Computed values

At the PBEsol level, tetragonal Al₅Cu₃Pt₂ in P4/mmm shows an enthalpy of formation of -0.51 eV atom⁻¹.